Computed values

Task: estimate the Stillinger-Weber (force field) result for ordered HgSe0.5S0.25Te0.25 (#121).
Answer: lowest zone-centre optic mode frequency (negative when imaginary) 59.94 cm-1

Q: What does DFT-HSE06 give for FeCu3 (I4/mmm)?
A: The lowest zone-centre optic mode frequency (negative when imaginary) is 159.0 cm-1.